Neutral C at an interstitial site (C_i) in Hf1 N2 Nb1 in P-6m2 (vs. pure elements, 48 atoms/cell) was studied in r²SCAN+SOC (remark: doubtful: it includes the strain energy of another functional's geometry), where its formation energy E_f equals 4.86 eV.